Calculated properties

We ran DFT (r2SCAN) on a CHf₂Sn(112̄0) slab [No. 160] (4.9 Å thin film) and found that its surface energy γ is 2.14 J/m².
We ran DFT (r2SCAN) on a neutral missing Pt atom (VPt) (site 3 of 4) in GaHf₂Pt₉ [No. 123] (supercell of 24 atoms) and found that its avg. 1NN radial relaxation around the defect (+ outward, − inward) is -0.026 Å and its largest displacement of a host atom is 0.048 Å.
We ran hybrid DFT (HSE06) on a GaLa₂Ni₂(110) slab [No. 65] (11.3 Å thin film) and found that its DOS near EF (about ±0.2 eV) is 0.504 states/eV per atom.
We ran DFT (PBEsol) on YPt4GaAl2 [R-3m] and found that its DOS near EF (about ±0.4 eV) is 0.245 states/eV per atom.